Computed values

compound  symmetry  case  theory  result
Zn₂Pb₆S₃Se₅  #6  neutral point defect Pb_S (next to 3 Pb), 32-atom cell, μi = μi(pure element)  PBEsol  formation energy 3.12 eV
HfTiZr₂O₈ (hafnium titanium zirconium oxide)  #42  -  r2SCAN  lattice constant a 7.117 Å; lattice constant b 7.120 Å; lattice constant c 10.43 Å